Calculated properties

Crystal	Symmetry	Case	Functional	Remark	Result
(11-20)-oriented B5SbAs4 surface	R3m, No. 160	d_slab = 6.9 Å	HSE06	-	ionisation energy 5.58 eV
(110)-oriented VCrMnGe surface	F-43m, No. 216	d_slab = 6.1 Å	PBEsol	doubtful	calculated band gap 0.00 eV
YCoSi	P4/nmm, No. 129	substitutional Sc on the Y site (ScY), 1 in every 8 substituted	r²SCAN	-	a 3.880 Å; ⟨d_NN⟩ (dopant site, 8-fold coordination) 2.791 Å
ZrPd2O6	P-31m	-	r²SCAN	-	hole effective mass (harmonic mean over directions) 1.436 mₑ
DyAl3	-	slab cut parallel to the (111) plane, ~7 Å thick	LDA	doubtful	spin polarisation in the vicinity of the Fermi level -78.66 %
B5P2AsBiSb	P1, No. 1	-	PET-MAD-S 1.6 (machine-learned potential)	-	polycrystalline transverse sound velocity 4.316 km s⁻¹; elastic Debye temperature θ_D 577.3 K
HfFeNiSi2	I-4m2, No. 119	-	r²SCAN	-	single-crystal elastic constant C33 354.4 GPa; single-crystal elastic constant C44 118.5 GPa; Hill-averaged Poisson ratio 0.260; polycrystalline longitudinal elastic wave velocity v_l 6.349 km s⁻¹; polycrystalline transverse sound velocity 3.619 km s⁻¹; elastic Debye temperature θ_D 505.9 K
Nb2WS4Se2	Cm	sheet, 2 layers	BEEF-vdW	-	energy of cleavage 0.26 J m-2
Sc3Hf4Zr4	P-1, No. 2	neutral Hf vacancy (VHf) (next to 2 Hf, 5 Sc and 5 Zr), vs. pure elements, 44 atoms/cell	SG4	doubtful: it includes the strain energy of another functional's geometry	ΔE_f 2.11 eV
In2Au2Sn	P-3m1	(10-11) surface, 10.1 Å film	vdW-DF3-opt2	doubtful: it includes the strain energy of another functional's geometry	surface energy 0.70 J m-2
Rh4CuNi3Al4	Amm2, No. 38	-	N12	doubtful: it relaxed to a cell whose proportions differ from the given one's by over 8%	mean density of states in a window of roughly ±0.4 eV centred on E_F 0.682 states/eV per atom; RhCuAl–RhNiAl mixing energy (Fmmm endmembers as reference) 3.080 meV per atom
(110)-oriented KAs2 surface	C2/m, No. 12	d_slab = 13.7 Å	LDA	doubtful: it includes the strain energy of another functional's geometry	surface energy 0.57 J m-2